First-principles data

Calculations on Cs2LiPrBr6 in Fm-3m with r2SCAN+rVV10 yield a density of 4.27 g/cm³ and an energy above competing phases of 8 meV/atom.
With r²SCAN, we obtain for hexagonal BaPt in P63/mmc a density of 7.20 g/cm³, a cohesive energy of 4.62 eV/atom and a states at Fermi level of 0.732 per eV per atom.
With r²SCAN, we obtain for tetragonal SrLaTc4Si4 in P4/mmm a density of 6.51 g/cm³, an energy above competing phases of 38 meV/atom, a cohesive energy of 5.47 eV/atom and a states at Fermi level of 0.73 per eV per atom.
Calculations on orthorhombic Na3Tb(BO3)2 in P212121 with r²SCAN yield a density of 3.88 g/cm³ and an energy above competing phases of 8 meV/atom.
With r2SCAN+rVV10, we obtain for monoclinic SrZnSb2 in P21/m a density of 5.97 g/cm³, an energy above competing phases of -13 meV/atom, a cohesive energy of 3.00 eV/atom and a states at Fermi level of 0.05 per eV per atom.
Calculations on cubic Os3RhSi4 in Im-3m with r²SCAN yield a density of 12.81 g/cm³, an energy above competing phases of 137 meV/atom, a cohesive energy of 6.42 eV/atom and a states at Fermi level of 0.44 per eV per atom.
With r²SCAN, we obtain for LaAuPb5 in P4/mmm a density of 10.93 g/cm³, an energy above competing phases of 119 meV/atom, a cohesive energy of 3.32 eV/atom and a states at Fermi level of 0.39 per eV per atom.
With PBEsol, we obtain for hexagonal ThAgPb in P63mc a density of 12.03 g/cm³ and a states at Fermi level of 0.48 per eV per atom.
With r²SCAN, we obtain for Pr3Ga5O12 in Ia-3d a density of 6.40 g/cm³ and an energy above competing phases of -18 meV/atom. Experiment gives it a density of 6.4 g/cm³ (garnet).
With r²SCAN, we obtain for monoclinic KBa2LuSi2O8 in C2/c a density of 5.27 g/cm³, an energy above competing phases of 3 meV/atom and a cohesive energy of 6.18 eV/atom.
Calculations on orthorhombic GaOF in Pmn21 with r2SCAN+D4 yield a density of 5.58 g/cm³ and an energy above competing phases of 37 meV/atom.
Calculations on trigonal ThCu2Sb2 in P-3m1 with r²SCAN yield a density of 8.50 g/cm³, an energy above competing phases of 117 meV/atom, a cohesive energy of 4.23 eV/atom and a states at Fermi level of 0.09 per eV per atom.
Calculations on TiP-type ZrP with r²SCAN yield a density of 5.42 g/cm³, an energy above competing phases of -271 meV/atom and a states at Fermi level of 0.30 per eV per atom. In the lab, ZrP (P63/mmc) shows a density of 5.57 g/cm³ (β, X-ray).
Calculations on orthorhombic Cs2PdBi2 in Cmcm with r2SCAN+rVV10 yield a density of 6.58 g/cm³, an energy above competing phases of -38 meV/atom and a cohesive energy of 2.73 eV/atom.
With r2SCAN+D4, we obtain for orthorhombic YGeTe4 in Cmcm a density of 5.80 g/cm³, an energy above competing phases of 46 meV/atom and a states at Fermi level of 0.22 per eV per atom.
Calculations on Hf3Mo3BAs2 in P-62m with r²SCAN yield a density of 11.43 g/cm³, a cohesive energy of 6.01 eV/atom and a states at Fermi level of 0.57 per eV per atom.
With r²SCAN, we obtain for orthorhombic Cs2SnBi2 in Ibam a density of 5.26 g/cm³, an energy above competing phases of -9 meV/atom and a cohesive energy of 2.28 eV/atom.
Calculations on orthorhombic RbAuS in Cmcm with vdW-DF-cx yield a density of 5.98 g/cm³ and an energy above competing phases of -27 meV/atom.
With r2SCAN+rVV10, we obtain for Ga2Sb2Te5 in P3m1 a density of 5.90 g/cm³, an energy above competing phases of 16 meV/atom and a cohesive energy of 2.93 eV/atom.
Calculations on Ba3Cu in P-6m2 with r²SCAN yield a density of 3.84 g/cm³ and a cohesive energy of 2.39 eV/atom.
With r2SCAN+rVV10, we obtain for tetragonal ThPd2 in I4/mmm a density of 11.93 g/cm³, an energy above competing phases of -6 meV/atom, a cohesive energy of 5.98 eV/atom and a states at Fermi level of 0.37 per eV per atom.
With r2SCAN+rVV10, we obtain for orthorhombic ScSI in Pmmn a density of 3.83 g/cm³, an energy above competing phases of -11 meV/atom and a cohesive energy of 4.79 eV/atom.
Calculations on tetragonal BaPdPb3 in I4mm with r²SCAN yield a density of 9.57 g/cm³, an energy above competing phases of -40 meV/atom, a cohesive energy of 3.48 eV/atom and a states at Fermi level of 0.36 per eV per atom.
With r²SCAN, we obtain for rhombohedral Li7Mg4N5 in R3m a density of 2.18 g/cm³, an energy above competing phases of 21 meV/atom and a cohesive energy of 3.29 eV/atom.
Calculations on orthorhombic Rb2Ni3S4 in Fmmm with r²SCAN yield a density of 3.92 g/cm³, an energy above competing phases of -88 meV/atom and a cohesive energy of 3.91 eV/atom.
With r²SCAN, we obtain for hexagonal Y2NbRu3 in P63/mmc a density of 8.55 g/cm³, an energy above competing phases of -9 meV/atom, a cohesive energy of 5.96 eV/atom and a states at Fermi level of 0.66 per eV per atom.
Calculations on orthorhombic Ag2GeS3 in Cmc21 with r²SCAN yield a density of 4.76 g/cm³, an energy above competing phases of 0 meV/atom and a cohesive energy of 3.38 eV/atom. When it is measured, the density is 4.82 g/cm³ (orthorhombic, experimental).
With r2SCAN+rVV10, we obtain for orthorhombic TlFeSe2 in Fdd2 a density of 6.31 g/cm³, an energy above competing phases of 70 meV/atom and a cohesive energy of 3.56 eV/atom.
With r²SCAN, we obtain for orthorhombic LiBiO2 in Pccm a density of 7.17 g/cm³, an energy above competing phases of 6 meV/atom and a cohesive energy of 3.98 eV/atom.
Calculations on tetragonal SrNpN3 in I4/mcm (treated as non-magnetic) with r²SCAN yield a density of 8.14 g/cm³ and a cohesive energy of 5.26 eV/atom.
With r²SCAN, we obtain for 3R β-CuSCN a density of 2.98 g/cm³, an energy above competing phases of 286 meV/atom and a cohesive energy of 4.68 eV/atom. Experiment gives CuSCN (phase not stated) a density of 2843 kg/m³ (298 K).
Calculations on NiPtS2 in Pmmm with r²SCAN yield a density of 7.71 g/cm³, an energy above competing phases of 25 meV/atom and a cohesive energy of 4.55 eV/atom.